Computed values

Rb2NaBiF6 in No. 14 by r²SCAN -> calculated band gap 5.56 eV
MoNS in No. 166 by DD-r2SCANH with spin-orbit coupling -> calculated band gap 2.04 eV
YAlSe2Cl2 in P2/c by HSE06 -> calculated band gap 4.19 eV
Mg2Ga2(CN2)5 in No. 2 by r2SCANh -> calculated band gap 3.54 eV
ScAl3(BO3)4 in No. 155 by HSE06 with spin-orbit coupling -> calculated band gap 5.91 eV
LaMgTaO5 in P4/nmm by r²SCAN -> calculated band gap 3.50 eV
CePd6O8 in No. 71 by HSE06 -> calculated band gap 0.98 eV
RbBiMo2O8 in No. 14 by HSE06 -> calculated band gap 4.07 eV
GaAlGe2Si4Te2 in No. 160 by HSE06 -> calculated band gap 1.20 eV
Li6TaSe4Br3 in No. 146 by r²SCAN -> calculated band gap 3.08 eV
MgBe2S3 in Cc by HSE06 -> calculated band gap 4.09 eV
K2TeSe in No. 157 by HSE06+D3 -> calculated band gap 1.13 eV